We ran rev-vdW-DF2 on the band of the Si-O stretch of OH bonded to Hf and Si (one mode per cell) at the reacting site after the step (O)2HfCl2* + H2O → (O)2HfCl(OH)* + HCl (earlier: HfCl4 binds at O-H and loses Cl as HCl, then the grafted group loses Cl as HCl to another O-H) on a-SiO$_{2}$ (4.1 OH/nm²) (lateral cell size 1.5 nm²) (remark: such values missed their lab check in r2SCAN+rVV10; one small patch, and a learned potential made the glass; the product may have lower forms) and found that its harmonic normal-mode frequency is 788 1/cm.